DFT results

ordered Au3Ga0.5Al0.5F6 in R-3m, under 20 GPa pressure by MACE-MPA-0 (machine-learned potential) -> V/N 12.2 Å³/atom
Ba3NSb in Pm-3m, in the unit cell of Sr3NSb by DFT-LDA -> theoretical electronic band gap 0.00 eV
AlPb2TaO6 in Pmm2 by HSEsol -> theoretical electronic band gap 2.51 eV
Mn3GaN in Pm-3m, (001)-plane biaxial strain: +0.5% by DFT (PBE) -> density 7.630 g/cm3, average distance from each atom to its closest neighbor 2.045 angstrom, shortest Mn nearest-neighbour distance 1.881 angstrom, longest Mn–neighbour distance in the first coordination sphere 1.896 angstrom, (001) out-of-plane strain -0.257 %